Simulation summary

Q: What does r2SCAN+rVV10 give for monoclinic La2OBr3 (space group C2/m)?
A: The average volume of lanthanum atoms by Bader partitioning is 22.1 Å3, the average volume of oxygen atoms by Bader partitioning is 14.7 Å3 and the average volume of bromine atoms by Bader partitioning is 35.9 Å3.

Q: What does r²SCAN give for Sc5InGa4 (space group P4/mmm)?
A: The 4s orbital population per Ga atom (occupied states) is 1.2, the mean energy of the filled gallium 4s states measured from the Fermi level is -6.81 eV, the 4p orbital population per Ga atom (occupied states) is 2.4 and the mean energy of the filled gallium 4p states measured from the Fermi level is -2.76 eV.

Q: What does r²SCAN give for trigonal KNaPbF6 (space group P-31c)?
A: The valence-band separation Ev1 − Ev2 is 0.00 eV.

Task: estimate the r2SCAN+rVV10 result for rhombohedral Rb4Y3ScS8 (space group R-3m).
Answer: DOS effective mass md* of the conduction band 0.81 mₑ, electron effective density of states (Nc) at room temperature 1.8e+19 per cm³, energy difference between the first and second conduction bands 0.04 eV, effective hole mass 0.88 mₑ, hole DOS mass mdh 1.8 mₑ and 300 K effective density of valence-band states NV 5.9e+19 per cm³

Task: estimate the HSE result for monoclinic Li2Ag3PuO6 (space group C2/m).
Answer: calculated VBM–CBM gap 1.75 eV

Task: estimate the r2SCAN+rVV10 result for monoclinic La4SiAsTe2 (space group P2/m).
Answer: tellurium 5p density of states at the Fermi energy per eV per tellurium atom 0.057

Task: estimate the r²SCAN result for Ba2Ca6Rh (space group Fm-3m).
Answer: formation energy from the elements -0.13 eV atom⁻¹

Task: estimate the r²SCAN result for tetragonal LaMgMnGe2 (space group I-4m2).
Answer: mean Bader charge on lanthanum atoms 1.45 e, mean Bader charge on magnesium atoms 1.55 e, mean Bader charge on manganese atoms 0.27 e and mean Bader charge on germanium atoms -1.64 e